First-principles data

BaAgAsTe3 (space group P21/m)
functional: r2SCAN+SOC
computed VBM–CBM gap: 0.1 eV